Simulation summary

Crystal  Space group  Method  Net magnetic moment [μB per atom]
SrCo3Rh4O12  Im-3  PBE+U  0.10